Calculated properties

CaGa₂ in P6₃/mmc, (0001) biaxial strain, ε = -1% by revTPSS => density of states within about 0.2 eV of the Fermi energy 0.139 states/eV per atom
CuInSi₂O₆ in C2/c by GGA-PBEsol => mean distance d_avg of the 4 nearest atoms from the In site 2.056 Å
GaAl₂ in P3̄m1 by GGA-PBE => a-axis lattice constant 2.878 Å, length of lattice vector c 7.154 Å, ρ 4.003 g/cc, mean NN distance 2.878 Å
wurtzite magnesium oxide in P6₃mc, [11̄00]–[0001] shear strain: +1.8% by r2SCAN+D4 => computed bandgap 4.24 eV [experimental value: unstrained MgO (Fm-3m): band gap 7.7 eV (approximate)]
AgNbOH₃ in P1̄ by GGA-PBEsol (remark: doubtful: it includes the strain energy of another functional's geometry) => E_form -0.45 eV per atom
ZrNb₅N₆ in Cmmm by r²SCAN => volume 11.0 Å³/atom
CrBi2S2Te2, sheet, +1.5% biaxial strain in its plane by GGA-PBEsol => total magnetic moment per atom 0.57 μB/atom
PbCdSe₂ in R3̄m by GGA-PBEsol (remark: doubtful: the gap is so narrow that the bands may be inverted) => hole effective mass mh* harmonically averaged over directions 0.413 m0